B3LYP-D4/C-PCM with no outer waters run on [WO2(C2HO4)2(C2H2O4)(H2O)] in aqueous solution, distorted octahedral, singlet, ligand bound by 3 carboxyl O, protonated at carboxyl O ×4; ligand, in any protonation state: oxalate finished: shortest W–O bond distance to the ligand's carboxyl O = 1.985 Å, maximum W–O(carboxyl) bond distance = 2.267 Å, W–O(oxo) bond distance = 1.720 Å, W–OH₂ distance = 2.277 Å